[HSE06 hybrid DFT] VRh7 (space group Fm-3m), neutral Rh-on-vanadium antisite defect, 32-atom cell, Rh-rich (remark: doubtful: it includes the strain energy of another functional's geometry): defect formation energy = -0.25 eV
[HSE06 hybrid DFT] Ca2LaCu4Ga2 (space group C2/m), neutral Ca monovacancy, 27-atom cell, from the pure elements (remark: doubtful: it includes the strain energy of another functional's geometry): defect formation energy = 2.00 eV
[r2SCAN meta-GGA] Ag4Al3 (space group R3m), neutral Ag monovacancy (site 4 of 4), 28-atom cell, Al-rich: defect formation energy = 0.82 eV
[HSE06 hybrid DFT] Y3Sc2InN6 (space group P2/m), neutral In-on-Sc antisite defect, 24-atom cell, from the pure elements: defect formation energy = 4.47 eV
[r2SCAN meta-GGA] Ti2Mn2Co2GaAl (space group P-4m2), neutral Co-on-Ti antisite (site 2 of 2), 32-atom cell, from the pure elements (remark: doubtful): defect formation energy = 0.65 eV
[r²SCAN+SOC] RhPt (space group I41/amd), neutral Pt monovacancy, 32-atom cell, Pt-rich (remark: doubtful: it includes the strain energy of another functional's geometry): defect formation energy = 1.41 eV
[HSE06 hybrid DFT] La12AgAl3 (space group P4/mmm), neutral La monovacancy (site 2 of 5), 32-atom cell, from the pure elements (remark: doubtful: it includes the strain energy of another functional's geometry): defect formation energy = 1.17 eV
[AM05] Cd3Ga2GeO8 (space group Cm), neutral Cd monovacancy (site 3 of 3), 28-atom cell, from the pure elements (remark: doubtful: it includes the strain energy of another functional's geometry): defect formation energy = 4.89 eV
[r2SCAN meta-GGA] Au3Ag2 (space group P4/m), neutral Ag-on-Au antisite defect (next to 8 Ag and 4 Au), 30-atom cell, Au-rich: defect formation energy = 0.26 eV
[SevenNet-0 (machine-learned potential)] HfNbTi2O8 (space group Immm), neutral Hf-on-Ti antisite defect, 36-atom cell, from the pure elements: defect formation energy = -1.40 eV
[PET-MAD-S 1.6 (machine-learned potential)] TiNbZn4 (space group F-43m), neutral Ti-on-Zn antisite, 24-atom cell, from the pure elements: defect formation energy = 0.46 eV
[r²SCAN+rVV10] In8PAs3Sb4 (space group R3m), neutral P self-interstitial, 48-atom cell, from the pure elements (remark: doubtful: it includes the strain energy of another functional's geometry): defect formation energy = 1.77 eV